Computed values

With LDA, we obtain for SnNa2TeO6 [R3] (+2% [0001] uniaxial strain) a computed minimum direct band gap of 2.684 eV.
With LDA, we obtain for HgCs2Te2 [I4/mmm] a computed minimum direct band gap of 1.500 eV.